Calculated properties

SiH(CH3)2(NH2) + NH3 → SiH(CH3)(NH2)2 + CH4 TS (protolysis, gas phase), reaction path with spin multiplicity 1 | ωB97X-D3(BJ) | r_H–C (forming bond) 1.57 Å | H–C Mayer bond order (forming bond) 0.37
fluorinated α-Al2O3(0001), with 15.3 F per nm², reaction Al(dmae)3* → Al vacancy + Al(dmae)3(g) (dmae = 2-dimethylaminoethoxide) at a top Al atom (originally bonded to 3 O and 3 F), 1.37 nm² cell | RPBE//r²SCAN+rVV10 (remark: not checked against measurements; a state may be metastable; crowded by its periodic images) | energy cost of releasing the etch product from the surface into the gas phase -0.93 eV
In-Ga-Zn oxide (amorphous, 1:3:6 metal atomic ratio), O atom (neighbours Zn at 1.93 Å (which has 4 O), Zn at 2.03 Å (3 O), Zn at 2.03 Å (4 O), Zn at 2.08 Å (5 O); 3.26 Å from the defect) at an O vacancy holding one H (charge -1; as H on metal; the missing O was bonded to 1 In, 1 Ga and 2 Zn; nearest metals Zn at 1.6 Å, Zn at 1.8 Å, Ga at 2.2 Å, In at 2.3 Å and Zn at 2.6 Å) | r²SCAN ΔSCF (remark: not checked against measurements; a learned potential made the glass; it may ionize in a larger cell; metals trap two of the electrons, and in HSE06 such forms are almost never as stable as charge +1; without the cell's charged background, about 0.2 eV higher per unit of positive charge) | ΔBE(O 1s) relative to the O mean in the defect-free film -0.72 eV
rutile stannic oxide [P42/mnm], substitutional gold impurity at the tin site, charge -1, spin 1, about D2h symmetry, nucleus: Sn with 6 O at 2.02 to 2.07 Å, 3.72 Å from the atom with the most spin, mean of 4 alike | r²SCAN on HSE06 geometries (remark: the ground state is unsure) | net unpaired spin inside the atomic Voronoi polyhedron 0.003 electrons
B-Nb2O5 [C2/c], Ni on Nb's site | HSE (remark: less sure for a partly filled d or f shell; the host's gap is unsure; this method missed its lab check) | (+3/+1) thermodynamic transition level above the valence band edge 1.11 eV | (+3/+1) thermodynamic transition level below the conduction band edge 2.97 eV | (+1/-2) thermodynamic transition level above the valence band edge 1.56 eV | (+1/-2) thermodynamic transition level below the conduction band edge 2.52 eV | (-2/-3) thermodynamic transition level above the valence band edge 1.61 eV | (-2/-3) thermodynamic transition level below the conduction band edge 2.47 eV
amorphous Ga-Zn-O with Ga:Zn = 1:1, O atom (bonded to 2 Ga and 1 Zn; 2.02 Å from the defect) at an O vacancy holding two H (charge +2; as one H on metal and a hydroxyl; the missing O was bonded to 2 Ga and 1 Zn; nearest metals Ga at 1.9 Å, Ga at 1.9 Å, Ga at 3.5 Å, Zn at 3.8 Å and Ga at 3.8 Å) | r²SCAN (remark: such values missed their lab check; a learned potential made the glass; includes a lasting rearrangement of the glass) | ¹⁷O quadrupole coupling constant (C_Q) 3.81 MHz | EFG asymmetry parameter η 0.38
bare RuAl(110), O atom (bonded to C; O-C 1.18 Å; one of 2 alike) of intact adsorbed dicobalt hexacarbonyl tert-butylacetylene, coverage 1.00 per nm² | r²SCAN ΔSCF on r²SCAN+rVV10 geometries (remark: not checked against measurements; partly dissociated, with a bond stretched by over 18%; at best metastable, as a reacted form is lower) | ΔEB(O 1s) + Φ(adsorbate-free surface), relative to gaseous Co2(CO)6(HC≡CtBu), O bonded to C -4.03 eV | initial-state part of the O 1s shift (relative to O bonded to C in gaseous CCTBA, after adding the adsorbate-free surface's work function) -1.33 eV | final-state (screening) part of the O 1s shift (relative to O bonded to C in gaseous CCTBA, after adding the adsorbate-free surface's work function) -2.70 eV
monoclinic zirconium oxide [P21/c], substitutional chlorine impurity at the oxygen site complexed with a substitutional strontium impurity at the zirconium site, charge +4, at a 3-fold site of O, C1 symmetry, atom: the defect's Cl, with 2 O, 3 Zr and 1 Sr as neighbours | r²SCAN | largest eigenvalue of the on-site force-constant matrix (all other atoms held fixed) 29.8 eV/Å² | on-site force constant along the intermediate principal axis (all other atoms fixed) 20.4 eV/Å² | on-site force constant along the softest direction (all other atoms fixed) 17.5 eV/Å²
single H2S molecule on unsupported monolayer h-BN with a naphthalene-shaped ten-atom nanopore whose 8 edge atoms are singly H-passivated, TS for traversing the defect, its two faces distinct once relaxed, one named upper by convention | r²SCAN+rVV10 | adsorbate harmonic frequency with the sheet frozen (7th highest mode) 119 cm⁻¹
TaSi2 [P6222], Zr migration by the vacancy mechanism, on Ta's site, paired with a vacancy of Ta | PBEsol on r²SCAN geometries (remark: the same calculation in r2SCAN missed its lab check; an upper bound) | activation energy of diffusion at a fixed vacancy concentration 5.55 eV
Zn4SeS3 [P-43m], interstitial Li, an ordered alloy, with the pure elements as reservoirs | r²SCAN with HSE06 band edges (remark: a lower state may be missing; not checked against measurements) | defect formation energy with EF halfway between the VBM and CBM -0.86 eV | lowest-formation-energy charge state at midgap 1 e
missing O atom near the interface of SiO2 with 4H-SiC(1-100), a-SiO2 side, 1.3 Å from interface 1, site with 2 Si nearest neighbors | HSE (remark: one site in one model; a metastable level; its rebonding leaves an atom further out short of a bond; not converged with the cell's size; this method missed its lab check; includes rebonding) | vertical +2-to-+1 level measured from the valence band maximum of 4H-SiC 2.56 eV | Franck-Condon relaxation energy in charge state +1 after the vertical transition from +2 1.89 eV | configuration-coordinate difference ΔQ between the +2 and +1 charge states 5.3 amu^½ Å